Computed values

With PBE+D3(BJ), we obtain for Li4CaN2 (space group I41/amd, no. 141) an electron effective mass m* of 0.31 mₑ.

Calculations on Sc4In3AlN8 (space group Pm) with GGA-PBEsol yield an electron effective mass m* of 0.42 mₑ.

With GGA-PBEsol, we obtain for Na3Li3CdBr8 (space group C2/m, no. 12) (-1.5% biaxial strain parallel to (100)) an electron effective mass m* of 0.37 mₑ.

With GGA-PBEsol, we obtain for rutile-type calcium dibromide (space group P42/mnm, no. 136) (-2% [110] uniaxial strain) an electron effective mass m* of 0.69 mₑ.

Calculations on strontium aluminum niobate (space group P4/mmm, no. 123) (-1% biaxial strain parallel to (100)) with GGA-PBEsol (remark: doubtful) yield an electron effective mass m* of 0.39 mₑ.

With GGA-PBE, we obtain for ZnCdIn4Se8 (space group C2, no. 5) an electron effective mass m* of 0.10 mₑ.

Calculations on Ta2VNbO10 (space group Amm2) (at 20 GPa) with GLLB-SC (remark: doubtful) yield an electron effective mass m* of 3.39 mₑ.

Calculations on Ga5AlAs6 (space group Cm, no. 8) (+1.5% biaxial strain parallel to (001)) with revPBE+D3 yield an electron effective mass m* of 0.03 mₑ.

With rev-vdW-DF2, we obtain for Ge4SSe2Te (space group Pm, no. 6) (remark: doubtful) an electron effective mass m* of 0.25 mₑ.

Calculations on lead zirconate titanate 50/50 (space group Pmm2, no. 25) (space group Pmm2 prior to optimization) with GGA-PBEsol (remark: doubtful) yield an electron effective mass m* of 0.99 mₑ.

Calculations on beta-carborundum ([110] axis strained by +1.5%, remaining dimensions unchanged) with GGA-PBE (remark: doubtful: the result may have an error that comes from the set-up or the analysis) yield an electron effective mass m* of 0.30 mₑ. In the lab, unstrained SiC (3C, F-43m) shows an electron mass of 0.32 m_e (conductivity).

Calculations on a sheet of PtTe2 (+2.25% uniaxial strain along a shortest lattice vector) with PBE+SOC (remark: doubtful) yield an electron effective mass m* of 0.21 mₑ.

With GGA-PBEsol, we obtain for In2GaAlO6 (space group R3) (-1.5% biaxial strain in the (0001) plane) an electron effective mass m* of 0.24 mₑ.

With LAK, we obtain for ordered Sn0.25Si0.75O2 (space group P3, no. 143) (P = 1.5 GPa) an electron effective mass m* of 0.66 mₑ.

With LDA, we obtain for Mg3Zn2O5 (space group R-3m) (at 4 GPa) an electron effective mass m* of 0.32 mₑ.

With TPSS, we obtain for Zr2HfTiO8 (space group P1, no. 1) an electron effective mass m* of 2.68 mₑ.

Calculations on AsNbO4 (space group Cmmm, no. 65) with r²SCAN yield an electron effective mass m* of 0.21 mₑ.

Calculations on Ag4HfS4 (space group I-42m) with GGA-PBEsol yield an electron effective mass m* of 0.30 mₑ.

With GGA-PBEsol, we obtain for BaPbZr2O6 (space group Pmm2, no. 25) ([001] axis strained by +1%, remaining dimensions unchanged) an electron effective mass m* of 0.61 mₑ.

Calculations on Zr4HfO10 (space group R-3m) (-1% biaxial strain in the (0001) plane) with GGA-PBEsol yield an electron effective mass m* of 0.82 mₑ.

With GGA-PBEsol, we obtain for Hf3GeO8 (space group Pmm2, no. 25) (P = 6 GPa) an electron effective mass m* of 0.45 mₑ.

Calculations on alpha-quartz silicon(IV) oxide (space group P3221, no. 154) (+2% [0001] uniaxial strain) with GGA-PBE yield an electron effective mass m* of 0.51 mₑ. As measured, SiO2 (amorphous) has an electron mass of 0.5 m_e (film, tunnelling effective mass, thermally grown thin oxide, Fowler-Nordheim tunnelling).

Calculations on Hf3PtS8 (space group R-3m, no. 166) with GGA-PBE yield an electron effective mass m* of 0.42 mₑ.

Calculations on SnSi7C8 (space group Cm) (-4.5% uniaxial strain along [001], other dimensions held) with GGA-PBE yield an electron effective mass m* of 0.37 mₑ.

Calculations on Cs2TlBiBr6 (space group Fm-3m, no. 225) (-1.6% biaxial strain parallel to (001)) with GGA-PBE yield an electron effective mass m* of 0.25 mₑ.

Calculations on barium aluminum tantalate (space group P4/mmm, no. 123) with GGA-PBE yield an electron effective mass m* of 0.44 mₑ.

Calculations on Ba2ScTaO6 (space group P4/mmm, no. 123) with GGA-PBE (remark: doubtful) yield an electron effective mass m* of 0.45 mₑ.

With RPBE, we obtain for hafnium(IV) silicate (space group P2, no. 3) ([001], [010] shear strain component = +1.5%) (remark: doubtful) an electron effective mass m* of 1.89 mₑ.

With PBE+D4, we obtain for HgAlInTe2Se2 (space group C2, no. 5) an electron effective mass m* of 0.12 mₑ.

With GGA-PBEsol, we obtain for BaSrTi2O6 (space group Fm-3m) (+1.5% uniaxial strain along [111], other dimensions held) an electron effective mass m* of 0.56 mₑ.

With r²SCAN, we obtain for SnSi2Ge3 (space group Cc, no. 9) (-0.75% biaxial strain parallel to (001)) an electron effective mass m* of 0.27 mₑ.

Calculations on PbZnTiO4 (space group I4mm, no. 107) with SCAN (remark: doubtful) yield an electron effective mass m* of 1.16 mₑ.